{"formula": "In-Ga-Zn oxide (amorphous, 1:2:1 metal atomic ratio)", "case": "Ga atom (neighbours O at 1.78, 1.85, 1.86 and 2.10 Å; nearest metal Zn at 2.91 Å; 2.61 Å from the defect) at an O vacancy (charge +2; the missing O was bonded to 1 In, 1 Ga and 1 Zn; nearest metals In at 2.1 Å, Zn at 2.3 Å, Ga at 2.6 Å, Ga at 3.7 Å and Ga at 3.9 Å)", "xc": "r2SCAN", "remark": "not checked against measurements; a learned potential made the glass; without the cell's charged background, about 0.2 eV higher per unit of positive charge; with the core hole its sign may differ", "initial-state Ga 1s binding-energy shift (relative to its element's mean in the defect-free film) [eV]": 0.54, "initial-state Ga 1s binding-energy shift (relative to the same atom without the defect) [eV]": 0.66}
{"formula": "In-Ga-Zn oxide (amorphous, 2:1:1 metal atomic ratio)", "case": "In atom (bonded to 5 O; to 6 O without the defect; 2.16 Å from the defect) at an O vacancy (charge 0; the missing O was bonded to 1 In, 2 Ga and 1 Zn; nearest metals Ga at 1.6 Å, Ga at 1.6 Å, In at 2.2 Å, Zn at 2.4 Å and In at 3.7 Å)", "xc": "r2SCAN", "remark": "not checked against measurements; a learned potential made the glass; with the core hole its sign may differ", "initial-state In 1s binding-energy shift (relative to its element's mean in the defect-free film) [eV]": 0.70, "initial-state In 1s binding-energy shift (relative to the same atom without the defect) [eV]": 0.45}
{"formula": "ruthenium (0001) bearing a complete H adlayer in the fcc positions", "case": "surface Ru atom (bonded to 2 H and 9 Ru; level with the adsorbate-free surface's top heavy atom) beside intact adsorbed CF2, adsorbate coverage of 0.99 per nm²", "xc": "r2SCAN ΔSCF on r2SCAN+rVV10 geometries", "remark": "its lab check passed, but had no case like this; at best metastable, as a reacted form is lower; a bond of the surface opens", "core-level Ru 3d5/2 binding energy (from the Fermi level, calibrated to one measured line) [eV]": 279.73, "core-level Ru 3d5/2 binding-energy shift (relative to the substrate's own line) [eV]": -0.26, "initial-state part of the Ru 3d5/2 shift (relative to the substrate's own line) [eV]": -0.16, "final-state (screening) part of the Ru 3d5/2 shift (relative to the substrate's own line) [eV]": -0.10}
{"formula": "interstitial Cl in a non-crystalline In-Ga-Zn mixed oxide (In:Ga:Zn = 2:3:1 by moles of metal)", "case": "at a site where it relaxes in charge state -1 to a chloride ion with Cl–In bond lengths of 2.57, 2.65 and 2.76 Å, Fermi level at the CBM, relative to ½Cl₂", "xc": "HSE06", "remark": "a learned potential made the glass; not checked against measurements; one site in one model", "formation energy (charge -1) [eV]": -0.85}
{"formula": "hydroxylated α-cristobalite SiO₂(101) with 4.9 single silanols per nm²", "case": "reaction O-WF5* + N2H4 → O-WF4(NHNH2)* + HF (co-reactant's ligand exchange; following O-H* + WF6 → O-WF5* + HF; the grafted W is bonded to one O of the surface), surface supercell of 1.63 nm²", "xc": "transition-state theory on HSE06-D3(BJ)//r2SCAN+rVV10", "remark": "r2SCAN+rVV10 missed its lab check on barriers; a higher saddle may lie on the way; a lower path may exist", "log10 of the rate constant of crossing the barrier in s⁻¹ (from the adsorbed state, 300 °C)": -0.1, "log10 of the rate constant of crossing the barrier in s⁻¹ (from the adsorbed state, 400 °C)": 1.5}
{"formula": "the reaction NH3* → NH2* + H* on Ir(100)", "xc": "harmonic transition-state theory on r2SCAN+rVV10//rev-vdW-DF2", "remark": "the same calculation in rev-vdW-DF2 missed its lab check on barriers", "log10 of the forward rate constant in s⁻¹ (200 °C)": 2.5, "log10 of the forward rate constant in s⁻¹ (300 °C)": 4.2, "log10 of the forward rate constant in s⁻¹ (400 °C)": 5.3, "log10 of the backward rate constant in s⁻¹ (300 °C, per site at unit coverages)": 0.3, "log10 of the reaction probability per collision from the gas (300 °C)": 0.0}
{"formula": "Cu", "sg": "Fm-3m", "case": "cleavage through a sheet of interstitial H in the (111) plane, 2.01 H per nm² or 1 per 9 primitive cells of the plane, neutral cell, cut between atomic planes 2.06 Å apart", "xc": "PBEsol on rescaled r2SCAN geometries", "remark": "not checked against measurements", "change in the rigid work of separation per H atom (from the pure crystal's) [eV]": -0.57, "peak traction (in rigid separation, estimated at r2SCAN's peak opening) [GPa]": 22.9, "relative change in the peak traction (from the pure crystal's, estimated at r2SCAN's peak opening) [%]": -3.4}
{"formula": "PH₃ on F-terminated Si(111), all top-layer Si dangling bonds capped by F", "case": "0.87 intact molecules per nm²", "xc": "RPBE-D3//r2SCAN+rVV10", "remark": "not checked against measurements; an idealized termination", "adsorption energy (negative if bound) [eV]": -0.04}